Simulation summary

r2SCAN predicts that BGeLiO₄ (I4̄) has a nearest-neighbour B–O distance of 1.47 Å, a nearest-neighbour Ge–O distance of 1.76 Å and a nearest-neighbour Li–O distance of 1.99 Å.

r2SCAN predicts that CaGa₂S₄ (Cccm) has a nearest-neighbour Ga–S distance of 2.26 Å and a nearest-neighbour Ca–S distance of 3.00 Å.

r2SCAN predicts that F₆IrZn (R3̄) has a nearest-neighbour Ir–F distance of 1.95 Å and a nearest-neighbour Zn–F distance of 2.02 Å.

r2SCAN gives cubic Be₃N₂ a nearest-neighbour Be–N distance of 1.70 Å.

r2SCAN predicts that CHf₂Sn MAX phase has a nearest-neighbour Hf–C distance of 2.28 Å and a nearest-neighbour Hf–Sn distance of 3.06 Å.

r²SCAN+U predicts that La3MoO7 (Pmn21) has a nearest-neighbour Mo–O distance of 1.89 Å and a nearest-neighbour La–O distance of 2.34 Å.

r²SCAN+rVV10 gives AuCrTe4 (P2/m) a nearest-neighbour Au–Te distance of 2.69 Å and a nearest-neighbour Cr–Te distance of 2.73 Å.

r²SCAN+rVV10 predicts that Ba₂GaLiS₄ (P2₁/m) has a nearest-neighbour Ga–S distance of 2.27 Å, a nearest-neighbour Li–S distance of 2.37 Å and a nearest-neighbour Ba–S distance of 3.15 Å.

r2SCAN gives Bi₆O₁₂Se (R3̄) a nearest-neighbour Se–O distance of 1.83 Å and a nearest-neighbour Bi–O distance of 2.17 Å.

r2SCAN gives O₆SrTeTi (P312) a nearest-neighbour Te–O distance of 1.93 Å, a nearest-neighbour Ti–O distance of 1.97 Å and a nearest-neighbour Sr–O distance of 2.55 Å.

r2SCAN predicts that KPdF3 (Pm-3m) has a nearest-neighbour Pd–F distance of 2.13 Å and a nearest-neighbour K–F distance of 3.02 Å.

r²SCAN+rVV10 predicts that Hg₂Te₃Zn (Cc) has a nearest-neighbour Zn–Te distance of 2.63 Å and a nearest-neighbour Hg–Te distance of 2.82 Å.